Calculated properties

Within r2SCAN, La$_8$NiIr$_5$ (I$\bar{4}$, #82) is found to have a volume of 25.8 Å³ per atom.
SrSi$_2$O$_5$ (Cmce, #64) was studied in r2SCAN, where its density equals 4.53 g/cm³, its energy above competing phases equals 117 meV/atom and its cohesive energy equals 6.23 eV/atom.